Calculations on interstitial oxygen just below the ruthenium (101̄1) surface (15.1 O/nm² adlayer (10 per cell), weakest-bound atom placed in its most stable position at most 2.15 Å beneath the surface, all others adsorbed) with rev-vdW-DF2 (remark: this method missed its lab check on pure metals) yield an energy relative to the adsorbed state O* of 1.10 eV.